Within DD-RSH-CAM, an O_i center in InAl7N8 [Cm] (chemically ordered alloy) (remark: a lower state may be missing; this method missed its lab check) is found to have a transition level above valence band (+1/0) of 1.67 eV.
Within HSE, a W_i center in bixbyite Sc2O3 (remark: a lower state may be missing; spin-orbit coupling matters here, and is left out; less sure for a partly filled d or f shell; an unsure finite-size correction; the host's gap may be too narrow; this method missed its lab check) is found to have a transition level above valence band (+6/+5) of 1.65 eV and a transition level below conduction band (+6/+5) of 4.06 eV.
An Ag_Si center in quartz (SiO2) [P3221] (total magnetic moment 0 μB for q = -1 and 1 μB for q = -2) was studied in HISS (remark: this method missed its lab check), where its transition level above valence band (-1/-2) equals 5.13 eV and its transition level below conduction band (-1/-2) equals 3.84 eV.
Within r²SCAN, the V_Ga–Ca_Ga center in alpha-GaN (total magnetic moment 2 μB for q = +2 and 1 μB for q = +1) (remark: the same atoms are lower as another defect; one charge would lose its carrier to a band; this method missed its lab check) is found to have a transition level above valence band (+2/+1) of -0.13 eV and a transition level below conduction band (+2/+1) of 2.49 eV.
Within r²SCAN, a-In-Zn-O (In:Zn = 5:1) containing an O_i defect (at a site where it rests at charge 0 as a peroxide ion, with O bonded to Zn at 1.98 Å, Zn at 2.05 Å, In at 2.22 Å, and O bonded to Zn at 2.01 Å, In at 2.42 Å, In at 2.44 Å) (remark: a learned potential made the glass; not checked against measurements, and a related check on crystals missed; one site in one model; includes a lasting rearrangement of the glass) is found to have a transition level above valence band (0/-2) of 0.43 eV.
Within HISS, the V_Al–Zn_Al center in w-AlN (total magnetic moment 2 μB for q = 0 and 3 μB for q = -1) (remark: the spin is unsure; may be a broken-symmetry spin state; this method missed its lab check) is found to have a transition level above valence band (0/-1) of 2.17 eV and a transition level below conduction band (0/-1) of 4.45 eV.
Within HISS, Hf on Y's site in cubic Y2O3 [Ia-3] (on the Y site with 6 O neighbours at a mean 2.28 Å, net spin 1 μB at charge 0 and 0 μB at charge -1, in a metastable form at charge -1) (remark: the host itself traps this carrier about as well; this method missed its lab check) is found to have a transition level above valence band (0/-1) of 6.36 eV and a transition level below conduction band (0/-1) of 0.06 eV.
B-site Er in c-BAs was studied in HSE (remark: not converged with the cell's size; a charge may not be stable; 4f levels left out), where its transition level above valence band (+2/+1) equals 0.27 eV and its transition level below conduction band (+2/+1) equals 1.56 eV.
Sr on B's site in zinc-blende BP [F-43m] was studied in G0W0@r²SCAN + r²SCAN relaxation energies (remark: not converged with the cell's size; not checked against measurements), where its transition level above valence band (+1/0) equals 0.60 eV and its transition level above valence band (0/-1) equals 1.25 eV.
an extra Co atom in amorphous GeO2 (mean over cells' lowest sites) was studied in PBEsol on r²SCAN geometries (remark: not checked against measurements; a learned potential made the glass; inside a band), where its transition level above valence band (+3/+2) equals -0.06 eV.
Within HISS, an As_O center in m-ZrO2 (oxygen site having 3 zirconium neighbours, mean distance 2.09 Å, excess of spin-up over spin-down worth 1 μB at charge 0 and 0 μB at charge -1) (remark: it has rearranged away from the named sites; one charge is never the lowest (negative U); this method missed its lab check) is found to have a transition level above valence band (0/-1) of 3.98 eV and a transition level below conduction band (0/-1) of 2.15 eV.
Within G0W0@r²SCAN + r²SCAN+rVV10 relaxation energies, a Si_Se center in Ge4SeS3 [P-1] (chemically ordered alloy) (remark: not converged with the cell's size; not checked against measurements) is found to have a transition level above valence band (0/-2) of 0.74 eV.
Vanadium (V, which isn't a vacancy) on Hf's site in HfSiO4 [I41/amd] (net spin 0 μB at charge +1 and 1 μB at charge 0) was studied in HISS (remark: this method missed its lab check), where its transition level above valence band (+1/0) equals 1.06 eV and its transition level below conduction band (+1/0) equals 7.15 eV.
Within r²SCAN, the Zn_Si–Sn_Si center in Si-I (total magnetic moment 1 μB for q = -1 and 0 μB for q = -2) (remark: this method missed its lab check) is found to have a transition level above valence band (-1/-2) of 0.73 eV and a transition level below conduction band (-1/-2) of 0.05 eV.
An Ar_i center in cubic BN was studied in G0W0@r²SCAN + r²SCAN relaxation energies (remark: the carriers may be the host's own; a lower state may be missing; the host's gap may be too narrow; not converged with the cell's size; not checked against measurements), where its transition level above valence band (+1/0) equals 3.58 eV and its transition level above valence band (0/-2) equals 5.43 eV.
O on F's site next to Y on Ca's site in CaF2 [Fm-3m] (in its lowest form at each charge) was studied in r²SCAN (remark: not checked against measurements), where its transition level above valence band (+1/0) equals 2.04 eV, its pressure coefficient of the transition level's height above the valence band (+1/0) equals -11 meV/GPa and its pressure coefficient of the transition level's depth below the conduction band (+1/0) equals 78 meV/GPa.
Experiment gives GaAs (F-43m) a defect level above the valence band of 0.238 eV (for Ag, acceptor, substitutional on Ga site, luminescence). Within DD-r²SCAN, an Ag_Ga center in zinc-blende GaAs [F-43m] (lowest-energy structure taken separately for each charge) is found to have a transition level above valence band (0/-1) of 0.31 eV, a pressure coefficient of the transition level's height above the valence band (0/-1) of 2 meV/GPa and a pressure coefficient of the transition level's depth below the conduction band (0/-1) of 112 meV/GPa.
Within HSE, a Mo_In center in InAl3P4 [P-43m] (chemically ordered alloy) (remark: less sure for a partly filled d or f shell; the host's gap may be too narrow) is found to have a transition level above valence band (+1/0) of 1.36 eV, a transition level below conduction band (+1/0) of 1.05 eV, a transition level above valence band (0/-1) of 1.90 eV and a transition level below conduction band (0/-1) of 0.51 eV.
As on O's site in bixbyite In2O3 [Ia-3] (net spin 0 μB at charge +3 and 1 μB at charge +2, in a metastable form at charge +3) was studied in DD-r²SCAN (remark: it has rearranged away from the named sites; one charge is never the lowest (negative U)), where its transition level above valence band (+3/+2) equals 2.52 eV and its transition level below conduction band (+3/+2) equals 1.00 eV.
Within G0W0@r²SCAN + r²SCAN relaxation energies, As on O's site in Pb2ZrTiO6 [R3m] (on the 9b site with 1 Zr + 1 Ti + 1 Pb neighbours at a mean 2.19 Å) (remark: an unsure finite-size correction; the host's gap is unsure; not converged with the cell's size; not checked against measurements) is found to have a transition level above valence band (+7/+5) of 1.06 eV.
An As_O center in Y3Al5O12 garnet was studied in HSE (remark: a charge may not be stable; an unsure finite-size correction; the carriers may be the host's own; the host's gap may be too narrow; not checked against measurements), where its transition level above valence band (+7/+5) equals 0.12 eV and its transition level below conduction band (+7/+5) equals 6.17 eV.
A P_Sb center in stibnite (Sb2S3) (Wyckoff position 4c, coordinated by 6 S at an average distance of 2.84 Å) was studied in r²SCAN+rVV10 with HSE06 band edges (remark: a lower state may be missing), where its transition level above valence band (+2/0) equals 0.52 eV, its transition level below conduction band (+2/0) equals 1.31 eV, its transition level above valence band (0/-2) equals 1.50 eV and its transition level below conduction band (0/-2) equals 0.32 eV.
Within r²SCAN, the H_i–C_O center in alpha-Al2O3 (total magnetic moment 1 μB for q = -2 and 0 μB for q = -3) (remark: one charge is never the lowest (negative U); the pair isn't bound at some charges; this method missed its lab check) is found to have a transition level above valence band (-2/-3) of 4.65 eV and a transition level below conduction band (-2/-3) of 2.50 eV.
A Ta_i center in ZrSiO4 [I41/amd] was studied in G0W0@r²SCAN + r²SCAN relaxation energies (remark: a lower state may be missing; spin-orbit coupling matters here, and is left out; less sure for a partly filled d or f shell; the carriers may be the host's own; a charge may not be stable; the host's gap may be too narrow; not converged with the cell's size; not checked against measurements), where its transition level above valence band (-2/-3) equals 6.40 eV.
C on Al's site in GaAl3P4 [P-43m] (an ordered alloy) was studied in HSE (remark: a charge may not be stable; this method missed its lab check), where its transition level above valence band (+1/0) equals 1.76 eV, its transition level below conduction band (+1/0) equals 0.55 eV, its transition level above valence band (0/-1) equals 1.80 eV and its transition level below conduction band (0/-1) equals 0.51 eV.
Within HSE, interstitial Ta in 2H-MoTe2 [P63/mmc] (remark: a lower state may be missing; not converged with the cell's size; spin-orbit coupling matters here, and is left out; less sure for a partly filled d or f shell; this method missed its lab check) is found to have a transition level above valence band (+1/0) of 0.26 eV, a transition level below conduction band (+1/0) of 0.95 eV, a transition level above valence band (0/-1) of 0.69 eV and a transition level below conduction band (0/-1) of 0.51 eV.
Within G0W0@r²SCAN + r²SCAN relaxation energies, a Pd_i center in wurtzite BeO (remark: a lower state may be missing; less sure for a partly filled d or f shell; an unsure finite-size correction; the host's gap may be too narrow; not converged with the cell's size; not checked against measurements) is found to have a transition level above valence band (+4/+3) of 1.58 eV, a transition level above valence band (+3/+2) of 2.27 eV, a transition level above valence band (+2/+1) of 3.32 eV and a transition level above valence band (-2/-4) of 10.09 eV.
A Ti_i center in Zn4SeS3 [P-43m] (chemically ordered alloy) was studied in DD-RSH-CAM (remark: a lower state may be missing; less sure for a partly filled d or f shell; this method missed its lab check), where its transition level above valence band (+3/+2) equals 0.56 eV, its transition level below conduction band (+3/+2) equals 3.14 eV, its transition level above valence band (+2/+1) equals 2.50 eV and its transition level below conduction band (+2/+1) equals 1.21 eV.
Within r²SCAN with HSE06 band edges, an Au_La center in rhombohedral perovskite LaAlO3 (remark: spin-orbit coupling matters here, and is left out; less sure for a partly filled d or f shell; r2SCAN misplaces the host's 4f levels; a lower state may be missing; the host's gap may be too narrow) is found to have a transition level above valence band (0/-2) of 1.74 eV and a transition level below conduction band (0/-2) of 3.58 eV.
The H_i–V_Ge center in zinc-blende SiGe (ordered alloy, total magnetic moment 1 μB for q = 0 and 0 μB for q = -1) was studied in DD-r²SCAN (remark: the same atoms are lower as another defect; the spin is unsure), where its transition level above valence band (0/-1) equals 0.50 eV and its transition level below conduction band (0/-1) equals 0.60 eV.
one Al adatom on unsupported puckered single-layer GeSe was studied in HSE (remark: the same atoms are lower as another defect; such values missed their lab check), where its transition level above valence band (+1/0) equals 1.09 eV, its transition level below conduction band (+1/0) equals 0.81 eV, its transition level relative to the vacuum level (+1/0) equals -4.02 eV, its transition level above valence band (0/-1) equals 1.19 eV, its transition level below conduction band (0/-1) equals 0.71 eV and its transition level relative to the vacuum level (0/-1) equals -3.92 eV.
Within G0W0@r²SCAN + r²SCAN relaxation energies, a Pt_Al center in InAl3As4 [P-43m] (chemically ordered alloy) (remark: spin-orbit coupling matters here, and is left out; may be too deep; less sure for a partly filled d or f shell; not converged with the cell's size; not checked against measurements) is found to have a transition level above valence band (-1/-2) of 1.88 eV.